According to r2SCAN+rVV10//rev-vdW-DF2, the surface reaction SiCl₂CH₃_ads → CH₃_ads + SiCl₂_ads over Ru(0001) (remark: not checked against measurements) has an energy of reaction with all species adsorbed separately of -0.10 eV.